{"formula": "Ca4IrZn", "sg": "C2/c", "case": "(001) surface, 11.0 Å film", "xc": "MACE-MPA-0 (machine-learned potential)", "surface energy [J/m²]": 0.6}
{"formula": "Nb2Se4V", "sg": "C2/m", "case": "(010)-oriented surface, 3.4-Å-thick slab", "xc": "MACE-MPA-0 (machine-learned potential)", "remark": "not the ground state", "surface energy [J/m²]": 0.6}
{"formula": "Cu2O5Sr3", "sg": "Immm", "case": "(010)-oriented surface, 3.9-Å-thick slab", "xc": "vdW-DF-cx", "remark": "doubtful: it includes the strain energy of another functional's geometry", "surface energy [J/m²]": 1.3}
{"formula": "Al2GaN3", "sg": "Cc", "case": "(010)-oriented surface, 9.4-Å-thick slab", "xc": "r²SCAN", "surface energy [J/m²]": 2.3}
{"formula": "HfZrCoSi2", "sg": "C2/m", "case": "(010) surface, 3.8 Å film", "xc": "HSE06", "remark": "doubtful: it includes the strain energy of another functional's geometry", "surface energy [J/m²]": 2.6}
{"formula": "Ga3Rh2Ru", "sg": "P4/mmm", "case": "(110)-oriented surface, 8.5-Å-thick slab", "xc": "PBEsol", "surface energy [J/m²]": 1.8}
{"formula": "BiGd", "sg": "Fm-3m", "case": "(001)-oriented surface, 15.7-Å-thick slab", "xc": "CHGNet 0.3.0 (machine-learned potential)", "surface energy [J/m²]": 0.3}
{"formula": "GeSeSnTe", "sg": "R3m", "case": "(11-20)-oriented surface, 6.3-Å-thick slab", "xc": "WC", "remark": "doubtful: it includes the strain energy of another functional's geometry", "surface energy [J/m²]": 0.4}
{"formula": "LiP", "sg": "P21/c", "case": "(010)-oriented surface, 12.3-Å-thick slab", "xc": "PET-MAD-S 1.6 (machine-learned potential)", "surface energy [J/m²]": 0.8}
{"formula": "Al2As5GaIn2", "sg": "Imm2", "case": "(010)-oriented surface, 8.3-Å-thick slab", "xc": "LDA", "remark": "doubtful: it includes the strain energy of another functional's geometry", "surface energy [J/m²]": 0.8}
{"formula": "ordered AlP0.4Sb0.6", "sg": "R3m", "case": "(11-20)-oriented surface, 6.2-Å-thick slab", "xc": "rMS-RPBEl", "remark": "doubtful: it includes the strain energy of another functional's geometry", "surface energy [J/m²]": 0.6}
{"formula": "NiPt", "sg": "P3m1", "case": "(11-20)-oriented surface, 6.7-Å-thick slab", "xc": "r²SCAN", "surface energy [J/m²]": 2.1}
{"formula": "Cl3FK2V", "sg": "Immm", "case": "(010)-oriented surface, 9.8-Å-thick slab", "xc": "HSE06", "remark": "not the ground state", "surface energy [J/m²]": 0.3}
{"formula": "Ca2Si2SrZn2", "sg": "R-3m", "case": "(11-20)-oriented surface, 10.4-Å-thick slab", "xc": "r2SCAN+SOC", "remark": "doubtful: it includes the strain energy of another functional's geometry", "surface energy [J/m²]": 1.0}
{"formula": "Cl6Cs2HgPd", "sg": "I4/mmm", "case": "(100)-oriented surface, 3.7-Å-thick slab", "xc": "PBEsol", "surface energy [J/m²]": 0.2}
{"formula": "ordered TiIn0.8Ga0.2", "sg": "P4/mmm", "case": "(110)-oriented surface, 8.3-Å-thick slab", "xc": "r²SCAN", "surface energy [J/m²]": 1.4}